CsCl-type LuAu, Va_{Lu}^×, 32-atom simulation cell, Au-rich chemical potentials
functional: PET-OMat-S (machine-learned potential)
formation energy E_f: 0.29 eV

Hf3Zr2S10 [C2/m]
functional: MACE-MPA-0+D3(BJ) (machine-learned potential)
volume: 21.7 Å^3/atom

Ti3CN2(010) surface [Immm], 6.3 Å thick
functional: optB88-vdW
N(E) within ~0.2 eV of E_F: 0.313 states/eV per atom

Ta2NbC3(001) surface [I4/mmm], 20.0 Å thick
functional: GGA-PBE
N(E) within ~0.2 eV of E_F: 0.295 states/eV per atom